compound & system & theory & remark & core-electron binding energy shift ΔCEBE of O 1s from the O mean in the defect-free film [eV] \\
\hline
amorphous InGaZnO$_{4}$ with a low mass density of 4.75 g cm⁻³ & O atom (of a hydroxyl; neighbours Ga at 1.94 Å (which has 4 O), Zn at 2.19 Å (4 O), Zn at 2.21 Å (4 O); H at 0.989 Å; 0.99 Å from the defect) at interstitial H (charge +1; as a hydroxyl; nearest metals Ga at 2.4 Å, Ga at 2.6 Å, Zn at 2.7 Å, Zn at 2.9 Å and In at 3.2 Å) & LAK ΔSCF on r²SCAN geometries & a learned potential made the glass; without the cell's charged background, about 0.2 eV higher per unit of positive charge & 1.79 \\